DFT results

When Sc2Sn (No. 194) is calculated with PET-OMat-S (machine-learned potential), the heat of formation is -0.56 eV per atom.
When Ti2Ag3 (No. 12) is calculated with PBEsol, the heat of formation is 0.07 eV per atom.
When TiPtSe3Te (P3m1) is calculated with LDA, the heat of formation is -0.73 eV per atom.
We ran BEEF-vdW on V3Al (P4/mmm) and found that its heat of formation is -0.16 eV per atom.
We ran r2SCAN on Au2ZnSnTe4 (No. 82) and found that its heat of formation is -0.20 eV per atom.
We ran MACE-MPA-0+D3(BJ) (machine-learned potential) on SrZrP2O8 (No. 12) and found that its heat of formation is -3.03 eV per atom.
When AgInSnSe4 (No. 82) is calculated with optB88-vdW (remark: doubtful: it includes the strain energy of another functional's geometry), the heat of formation is -0.36 eV per atom.
When ordered K2Te0.5Se0.5 (No. 123) is calculated with PET-OMAD-S (machine-learned potential), the heat of formation is -1.04 eV per atom.